crystal & system & method & remark & E_ads − E_ads(clean surface), positive if weaker [eV] \\
\hline
MoF5 on Mo(110) with 7.1 preadsorbed F atoms per nm² & A = 1.12 nm² & r2SCAN+rVV10//rev-vdW-DF2 & the same calculation in rev-vdW-DF2 missed its lab check on clean surfaces; the layer rearranges into a higher form than its reference, and a lower one may exist; it may split as it lands; an adsorbed state may be short-lived & 0.39 \\